DFT results

diffusive transport of tungsten in the bulk of copper by r²SCAN (remark: this method missed its lab check) → diffusion barrier of the W_CuV_Cu pair 1.15 eV
amorphous 1:3:6 indium-gallium-zinc oxide, 12 O atoms (those within 4 Å of the defect) at an O vacancy holding one H (charge -1; as H on metal; the missing O was bonded to 1 Ga and 3 Zn; nearest metals Zn at 1.7 Å, Ga at 1.8 Å, Zn at 2.1 Å, Zn at 2.1 Å and Ga at 3.4 Å) by r²SCAN (remark: not checked against measurements; a learned potential made the glass; it may ionize in a larger cell; metals trap two of the electrons, and in HSE06 such forms are almost never as stable as charge +1; without the cell's charged background, about 0.2 eV higher per unit of positive charge) → average O 1s XPS binding-energy shift (initial-state approximation, referenced to the same atoms without the defect) -0.11 eV